Formula  Symmetry  Functional  Bulk modulus [GPa]
CoFe4  I4/m  r²SCAN  187